{"formula": "orthorhombic Na3Dy2(BO3)3", "sg": "Amm2, #38", "xc": "r²SCAN", "remark": "4f levels left out", "energy above the convex hull [meV/atom]": 11, "density [g/cm^3]": 5.07}